DFT results

According to HSE06 (relaxed in HSE06), N_O in low-density a-InGaZnO4 (5.53 g/cm³) (at an O site originally bonded to Zn at 1.98 Å, In at 2.15 Å, In at 2.40 Å, In at 2.40 Å) (remark: a learned potential made the glass; not checked against measurements, and a related check on crystals missed; the RPA puts such levels lower in energy; one site in one model) has a transition level (-/+) below E_c of 0.39 eV.